Simulation summary

rhombohedral perovskite potassium metaniobate, +0.5% axial strain in the [11-20] direction by RPBE → calculated min. direct gap 3.323 eV
ReMoNb2SeS7, nanosheet by r2SCAN meta-GGA (remark: doubtful) → work function Φ 5.57 eV
SnSi3Ge4 (space group P-4m2), -1.6% uniaxial strain along [001] by GFN1-xTB (tight binding) (remark: doubtful: the gap is so narrow that the bands may be inverted) → conduction-band effective mass 0.30 mₑ
delafossite silver indium oxide, -2.4% biaxial strain parallel to (10-10) by PET-OMAD-S (machine-learned potential) → frequency of the lowest Γ-point optical mode (negative values denote imaginary frequencies) 79.77 1/cm
CoRu (space group R-3m) by DFT (PBEsol) → density of electronic states g(E) within roughly 0.2 eV on either side of the Fermi level 1.388 states/eV per atom, average electron speed at the Fermi level 4.024 10⁵ m/s, spin polarization P close to the Fermi level -7.85 %, largest local spin magnetic moment μ_spin 0.949 Bohr magnetons
bismuth orthoniobate (space group Cmmm) by r2SCAN meta-GGA → conduction-band effective mass 0.60 mₑ
AlGaS3 (space group Cc), +1.5% biaxial strain parallel to (001), zero out-of-plane strain by GLLB-SC (remark: doubtful) → directional harmonic mean hole mass ⟨1/m_h*⟩⁻¹ 1.256 mₑ
AgNaO (space group Pnma), 8 GPa by r2SCAN meta-GGA → lattice parameter a 6.560 angstrom, lattice constant b 3.054 angstrom, lattice constant c 7.654 angstrom, density ρ 6.361 g/cc, mean nearest-neighbour (NN) spacing 2.221 angstrom
NbTaLi2O6 (space group R3), +3% biaxial strain parallel to (0001) by DFT (PBE) → calculated min. direct gap 4.011 eV
rock-salt aluminium nitride by DFT (PBE) → orientationally averaged electronic relative permittivity ε_r,∞ 5.223, zero-frequency electronic refractive index (directional average) 2.285, double refraction (n_e − n_o) 0.000; vs expt.: AlN (P63mc): electronic permittivity = 4.6; AlN (wurtzite, P63mc): refractive index = 2.2 (300 K)
rutile-type tantalum(IV) oxide by r2SCAN meta-GGA (remark: doubtful: it includes the strain energy of another functional's geometry) → E_form -2.83 eV atom⁻¹
vaterite calcium carbonate (Ama2 model) by HSE06@PBE → calculated min. direct gap 7.139 eV